Computed values

## NaTl2CrCl6 (P-3m1), (10-10) surface, 17.9 Å film
DFT (PBEsol) results
ionization potential: 5.74 eV

## Sc<sub>2</sub>TeSe (R-3m), neutral Te vacancy defect (VTe), relative to the pure elements, supercell of 28 atoms
DFT (PBEsol) results
formation energy: 3.28 eV

## Cd3SSeTe (No. 186), (10-10) surface plane, 3.8 Å thick layer
DFT (PBEsol) results
surface energy σ: 0.24 J m-2

## MgCd<sub>2</sub>Hg<sub>2</sub>Te<sub>5</sub> (F222), Bi replacing Te (BiTe) (next to 4 Hg), 1 out of 15
HSE06 hybrid DFT results
calculated widest DOS gap near the Fermi level E<sub>F</sub>: 0.575 eV
calculated energy separation between the highest filled and lowest empty states: 0.000 eV

## In<sub>4</sub>As<sub>3</sub>Sb (Pmm2), neutral F interstitial (F<sub>i</sub>), 32 atoms per supercell
HSE06 hybrid DFT results
calculated energy separation between the highest filled and lowest empty states: 0.000 eV

## Ag<sub>2</sub>CdSiSeTe<sub>3</sub> (Cm)
r2SCAN+D3(BJ) results
remark: doubtful
hole effective mass m<sub>h</sub>* harmonically averaged over directions: 0.538 m_0

## Y<sub>2</sub>CoPdC (C2/m)
r2SCAN meta-GGA results
volume: 17.6 Å3/atom

## W<sub>4</sub>Ir<sub>5</sub>Zn (P4/mmm)
HSE06 hybrid DFT results
DOS within ~0.2 eV of E<sub>F</sub>: 0.333 states/eV per atom

## Sn<sub>3</sub>Te (P4/mmm)
r2SCAN meta-GGA results
remark: doubtful
mean Fermi velocity ⟨v<sub>F</sub>⟩: 8.549 10⁵ m/s

## ZrMn<sub>6</sub>AlSn<sub>5</sub> (P-6m2), neutral antisite Zr on the Sn sublattice (ZrSn) (site 1 of 4), relative to the pure elements, supercell of 39 atoms
DFT (PBEsol) results
formation energy: -0.05 eV

## CuFeSe<sub>2</sub> (P-42m)
HSE06 hybrid DFT results
largest single-site spin moment (m<sub>max</sub>): 3.610 μB

## MnPt<sub>3</sub>Sb<sub>8</sub> (0001) surface (R-3), 3.7 Å thick layer
DFT (PBEsol) results
remark: not the ground state
nearest-neighbor distance averaged over all atoms: 2.785 Å
z<sub>max</sub> − z<sub>min</sub> of the slab's atomic positions: 1.835 Å
minimum nearest-neighbour distance: 2.781 Å